Simulation summary

Formula & Space group & Theory & Result \\
\hline
Al2MgRh3 & P-3m1, trigonal & DFT (r2SCAN) & Rh 4d partial density of states at the Fermi level per eV per Rh atom 0.28; Al 3p partial density of states at the Fermi level per eV per Al atom 0.12 \\
CuAu6Zn8 & R-3 & DFT (r2SCAN) & Cu 3d partial density of states at the Fermi level per eV per Cu atom 0.12; Au 5d partial density of states at the Fermi level per eV per Au atom 0.053; Zn 3d partial density of states at the Fermi level per eV per Zn atom 0.006 \\
Ga2LaPdPt2 & Cmmm, orthorhombic & DFT (r2SCAN) & La 5d partial density of states at the Fermi level per eV per La atom 0.62; La 4f partial density of states at the Fermi level per eV per La atom 0.074; Pd 4d partial density of states at the Fermi level per eV per Pd atom 0.21; Pt 5d partial density of states at the Fermi level per eV per Pt atom 0.19; Ga 4s partial density of states at the Fermi level per eV per Ga atom 0.039; Ga 4p partial density of states at the Fermi level per eV per Ga atom 0.25 \\
Nb2Pd6Rh & C2/m, monoclinic & DFT (r2SCAN) & Nb 4d partial density of states at the Fermi level per eV per Nb atom 0.91; Rh 4d partial density of states at the Fermi level per eV per Rh atom 0.56; Pd 4d partial density of states at the Fermi level per eV per Pd atom 0.33 \\
GaMg3Pt12 & P4/mmm, tetragonal & DFT (r2SCAN) & Pt 5d partial density of states at the Fermi level per eV per Pt atom 0.87; Ga 4s partial density of states at the Fermi level per eV per Ga atom 0.15; Ga 4p partial density of states at the Fermi level per eV per Ga atom 0.13 \\
La2NiAl10 & I4/mmm & DFT (r2SCAN) & La 5d partial density of states at the Fermi level per eV per La atom 0.34; La 4f partial density of states at the Fermi level per eV per La atom 0.14; Ni 3d partial density of states at the Fermi level per eV per Ni atom 0.10; Al 3p partial density of states at the Fermi level per eV per Al atom 0.16 \\
Ag3Al2Sr & Cmcm, orthorhombic & DFT (r2SCAN) & Sr 4d partial density of states at the Fermi level per eV per Sr atom 0.57; Ag 4d partial density of states at the Fermi level per eV per Ag atom 0.048; Al 3p partial density of states at the Fermi level per eV per Al atom 0.38 \\
BPt2Rh4Zr2 & I4/mmm, tetragonal & DFT (r2SCAN) & Zr 4d partial density of states at the Fermi level per eV per Zr atom 0.078; Rh 4d partial density of states at the Fermi level per eV per Rh atom 0.86; Pt 5d partial density of states at the Fermi level per eV per Pt atom 0.55; B 2p partial density of states at the Fermi level per eV per B atom 0.066 \\
LaMgAgSn2 & I-4m2 & DFT (r2SCAN) & La 5d partial density of states at the Fermi level per eV per La atom 1.35; La 4f partial density of states at the Fermi level per eV per La atom 0.22; Ag 4d partial density of states at the Fermi level per eV per Ag atom 0.091; Sn 5s partial density of states at the Fermi level per eV per Sn atom 0.12; Sn 5p partial density of states at the Fermi level per eV per Sn atom 0.44 \\
Zr2AgC & R-3m & DFT (r2SCAN) & Zr 4d partial density of states at the Fermi level per eV per Zr atom 0.84; Ag 4d partial density of states at the Fermi level per eV per Ag atom 0.068; C 2p partial density of states at the Fermi level per eV per C atom 0.10 \\
Dy2RhSi3 & P6_3/mmc, hexagonal & DFT (r2SCAN) & Dy 5d partial density of states at the Fermi level per eV per Dy atom 0.33; Rh 4d partial density of states at the Fermi level per eV per Rh atom 0.28; Si 3p partial density of states at the Fermi level per eV per Si atom 0.15 \\
HIPaSe & R3m, rhombohedral & r2SCAN+rVV10 & Pa 6d partial density of states at the Fermi level per eV per Pa atom 0.096; Pa 5f partial density of states at the Fermi level per eV per Pa atom 1.67; H 1s partial density of states at the Fermi level per eV per H atom 0.00; Se 4p partial density of states at the Fermi level per eV per Se atom 0.048; I 5p partial density of states at the Fermi level per eV per I atom 0.028 \\